{"formula": "BaMgSiSe4", "sg": "P21/m", "xc": "r²SCAN+rVV10", "field gradient Vzz (Ba) [×10²¹ V/m²]": -3.36, "field gradient's asymmetry (Ba)": 0.44, "quadrupole coupling size (Ba) [MHz]": 19.2, "highest NQR line (Ba) [MHz]": 9.90, "field gradient Vzz (Mg) [×10²¹ V/m²]": -1.17, "field gradient's asymmetry (Mg)": 0.65}
{"formula": "Y8RhAg2", "sg": "C2/m, No. 12", "xc": "r²SCAN", "resistivity times mean free path along worst axis [×10⁻¹⁶ Ω m²]": 44.4, "spin polarisation of current [%]": 24}
{"formula": "MnSc2SnO6", "sg": "R3, No. 146", "case": "119Sn Mössbauer spectrum", "xc": "r²SCAN", "isomer shift against CaSnO3 or SnO2 (Sn) [mm/s]": 0.22, "quadrupole splitting (Sn) [mm/s]": -0.23, "field gradient Vzz (Sn) [×10²¹ V/m²]": 2.76, "field gradient's asymmetry (Sn)": 0.00}
{"formula": "CrVO4", "sg": "P21, No. 4", "xc": "r²SCAN+U", "elastic constant (C44) [GPa]": 98.2, "elastic constant (C55) [GPa]": 111, "elastic constant (C66) [GPa]": 133, "elastic constant (C15) [GPa]": 52.3, "elastic constant (C25) [GPa]": -18.1, "elastic constant (C35) [GPa]": 47.1}
{"formula": "Y2Ir", "sg": "Pnma, No. 62", "xc": "r²SCAN", "energy of formation [eV per atom]": -0.7}
{"formula": "YPd4GaAl2", "sg": "R-3m, No. 166", "xc": "r²SCAN", "states at the Fermi level per eV per atom of its element (Y 4d)": 0.63, "states at the Fermi level per eV per atom of its element (Pd 4d)": 0.16, "states at the Fermi level per eV per atom of its element (Ga 4s)": 0.047, "states at the Fermi level per eV per atom of its element (Ga 4p)": 0.25, "states at the Fermi level per eV per atom of its element (Al 3p)": 0.31}
{"formula": "Sr4MgFe2O6S2", "sg": "P-4m2, No. 115", "xc": "r²SCAN", "energy above hull [meV/atom]": 84, "cohesive energy [eV/atom]": 5.15, "density [g/cm³]": 4.43}
{"formula": "LiBa3PtO6", "sg": "R-3c, No. 167", "xc": "r²SCAN", "states at Fermi level with spin-orbit coupling [per eV per atom]": 0.49}
{"formula": "PdAl2", "sg": "Fm-3m, No. 225", "xc": "r²SCAN", "electrons per atom (filled shells, Pd 4d)": 9.3, "band centre from the Fermi level (filled shells, Pd 4d) [eV]": -4.30, "electrons per atom (filled shells, Al 3p)": 2.0, "band centre from the Fermi level (filled shells, Al 3p) [eV]": -3.38}
{"formula": "CaNiGe2O6", "sg": "C2/c, No. 15", "xc": "r²SCAN+U", "mean Bader charge (Ca) [e]": 1.64, "mean Bader charge (Ni) [e]": 1.39, "mean Bader charge (Ge) [e]": 2.45, "mean Bader charge (O) [e]": -1.32}
{"formula": "Ti3TaS8", "sg": "R-3m", "xc": "r²SCAN+rVV10", "shear modulus [GPa]": 23.4, "Young's modulus [GPa]": 59.3, "Poisson ratio": 0.27, "density [g/cm³]": 4.05, "hydrostatic bulk modulus [GPa]": 33.5, "universal anisotropy index": 11}
{"formula": "Mg2NiPd", "sg": "P4/mmm, No. 123", "xc": "r²SCAN", "field gradient Vzz (Mg) [×10²¹ V/m²]": -0.40, "field gradient's asymmetry (Mg)": 0.51, "quadrupole coupling size (Mg) [MHz]": 1.91, "highest NQR line (Mg) [MHz]": 0.546, "field gradient Vzz (Ni) [×10²¹ V/m²]": 0.92, "field gradient's asymmetry (Ni)": 0.00}
{"formula": "cubic GaMo4S8", "xc": "r²SCAN", "other spins edge below the valence band top [eV]": 0.09, "other spins edge above the conduction band bottom [eV]": 1.03}
{"formula": "Ba2CuAl7", "sg": "P-4m2, No. 115", "xc": "r²SCAN", "states at the Fermi level [per eV per atom]": 0.34}
{"formula": "Ba3MgRh2O9", "sg": "P-3m1, No. 164", "xc": "r²SCAN", "volume [Å³ per atom]": 13}
{"formula": "AuS2Br2", "sg": "P-1, No. 2", "xc": "r²SCAN+rVV10", "hole mass (at 15° from [011]) [m_e]": 0.31, "hole mass (at 19° from [01−1]) [m_e]": 2.3, "hole mass (at 14° from the normal to the bc plane) [m_e]": 3.4}
{"formula": "Ca3P2S8", "sg": "P-3m1, No. 164", "xc": "r²SCAN", "energy above hull [meV/atom]": 125, "cohesive energy [eV/atom]": 4.03, "density [g/cm³]": 2.51}
{"formula": "V3O4F2", "sg": "P-1", "xc": "r²SCAN+U", "shear modulus [GPa]": 83.1, "Young's modulus [GPa]": 216, "Poisson ratio": 0.30, "density [g/cm³]": 4.45, "hydrostatic bulk modulus [GPa]": 180, "universal anisotropy index": 0.97}
{"formula": "CaIr5Zn7", "sg": "Imm2, No. 44", "xc": "r²SCAN", "mean Bader basin volume (Ca) [Å³]": 12.7, "mean Bader basin volume (Ir) [Å³]": 20.0, "mean Bader basin volume (Zn) [Å³]": 13.0}
{"formula": "La6CmO12", "sg": "R-3, No. 148", "xc": "r²SCAN", "electrons per atom (filled shells, Cm 5f)": 6.7, "band centre from the valence band top (filled shells, Cm 5f) [eV]": -2.03, "electrons per atom (filled shells, O 2p)": 4.7, "band centre from the valence band top (filled shells, O 2p) [eV]": -1.46}
{"formula": "Zr6CO2", "sg": "P-31m", "xc": "r²SCAN", "interband ε2 (0.5 eV)": 61, "interband ε2 (0.75 eV)": 40, "interband ε2 (1 eV)": 24, "interband ε2 (1.25 eV)": 16, "interband ε2 (1.5 eV)": 17, "interband ε2 (2 eV)": 16}
{"formula": "CeNiIn4", "sg": "Cmcm, No. 63", "xc": "r²SCAN", "density [g/cm³]": 8.05}
{"formula": "RbPSe6", "sg": "Pca21, No. 29", "xc": "r²SCAN+rVV10", "electron mass (along b) [m_e]": 2.2, "electron mass (along a) [m_e]": 3.2, "electron mass (along c) [m_e]": 3.8}
{"formula": "CeIrGe", "sg": "Pnma, No. 62", "xc": "r²SCAN", "energy of formation [eV per atom]": -0.9}
{"formula": "Ti5Bi4", "sg": "I4/m, No. 87", "xc": "r²SCAN", "log moment slope with log volume": 1.18, "hydrostatic bulk modulus [GPa]": 55.3}
{"formula": "Cu2GeSe3", "sg": "Cmc21, No. 36", "xc": "r²SCAN", "nearest neighbours (Ge–Se) [Å]": 2.36, "nearest neighbours (Cu–Se) [Å]": 2.40}
{"formula": "La2TiPt4Ge3", "sg": "P-4m2, No. 115", "xc": "r²SCAN", "nearest neighbours (Pt–Ge) [Å]": 2.47, "nearest neighbours (Ti–Pt) [Å]": 2.57, "nearest neighbours (La–Ge) [Å]": 3.31}
{"formula": "MgTaRu2", "sg": "P4/mmm, No. 123", "case": "99Ru Mössbauer spectrum", "xc": "r²SCAN", "isomer shift against Ru metal (Ru) [mm/s]": -0.19, "quadrupole coupling (Ru) [mm/s]": -0.23, "field gradient Vzz (Ru) [×10²¹ V/m²]": -2.94, "field gradient's asymmetry (Ru)": 0.00}
{"formula": "Ca7CuPt2O12", "sg": "C2", "xc": "r²SCAN", "net moment [μB per atom]": 0.0}
{"formula": "Sc7BCl12", "sg": "R3, No. 146", "xc": "r²SCAN", "bulk modulus [GPa]": 33}
{"formula": "LaMgCu2", "sg": "P63/mmc, No. 194", "xc": "r²SCAN", "field gradient Vzz (La) [×10²¹ V/m²]": -3.08, "field gradient's asymmetry (La)": 0.00, "quadrupole coupling size (La) [MHz]": 15.4, "highest NQR line (La) [MHz]": 3.29, "field gradient Vzz (Mg) [×10²¹ V/m²]": 2.70, "field gradient's asymmetry (Mg)": 0.00}
{"formula": "ThPt4Ge12", "sg": "Im-3", "xc": "r²SCAN", "theoretical band gap with spin-orbit coupling [eV]": 0.00, "expt.": "band gap 0 eV (filled skutterudite, a metal, no gap)"}